Computed values

GGA-PBEsol run on Pt_2/(2×1)-O/Mo(110) (θ_O = 0.5 ML, O at 3-fold hollow sites), most stable structure found, including reactions with the surface (remark: the same calculation in r2SCAN+rVV10 missed its lab check; may include a change of the surface itself; it reacts with the surface, and a lower structure may well be missing; the program warned about an electronic state) finished: E_bind per atom, free-atom reference (positive = stable) = 6.17 eV
rev-vdW-DF2 run on Sn2 cluster adsorbed on monolayer MoTe2, lowest total energy among the structures sampled, no cluster-surface reaction (remark: the same calculation in r2SCAN+rVV10 missed its lab check; the program warned about an electronic state) finished: E_bind per atom, free-atom reference (positive = stable) = 2.04 eV
r²SCAN+rVV10 run on adsorbed Bi4 cluster on fully H-capped 4H-SiC(0001) (one Si–H bond per top-layer Si), lowest total energy among the structures sampled, no cluster-surface reaction (remark: this method missed its lab check) finished: E_bind per atom, free-atom reference (positive = stable) = 2.07 eV, energy required to break up into separate 2- and 2-atom clusters on the surface = 3.31 eV
rev-vdW-DF2 run on a 6-atom Nb cluster on monolayer MoSe2, lowest form found, unreacted with the surface (remark: the same calculation in r2SCAN+rVV10 missed its lab check; the program warned about an electronic state) finished: E_bind per atom, free-atom reference (positive = stable) = 5.08 eV
HSE06+D3(BJ)//r²SCAN+rVV10 run on a 4-atom Mn cluster on a free monolayer of MoS2, with one top S in 16 missing, lowest form found, unreacted with the surface (remark: the same calculation in r2SCAN+rVV10 missed its lab check; its magnetic state differs between methods; the flat form isn't level) finished: E_bind per atom, free-atom reference (positive = stable) = 2.13 eV
r²SCAN+rVV10 run on Pd 6-atom cluster on α-cristobalite SiO2(101) with 4.9 F per square nanometre, lowest total energy among the structures sampled, no cluster-surface reaction (remark: this method missed its lab check) finished: E_bind per atom, free-atom reference (positive = stable) = 2.36 eV, energy required to break up into separate 3- and 3-atom clusters on the surface = 3.91 eV
rev-vdW-DF2 run on a 6-atom Nb cluster on graphene, lowest form found, unreacted with the surface (remark: the same calculation in r2SCAN+rVV10 missed its lab check; the program warned about an electronic state) finished: E_bind per atom, free-atom reference (positive = stable) = 4.97 eV
GGA-PBEsol run on 3-atom Sn cluster on θ-TaN(0001) with a full layer of NH in the sites of the next N, lowest total energy among the structures sampled, no cluster-surface reaction (remark: the same calculation in r2SCAN+rVV10 missed its lab check; the program warned about an electronic state; an idealized termination) finished: E_bind per atom, free-atom reference (positive = stable) = 2.40 eV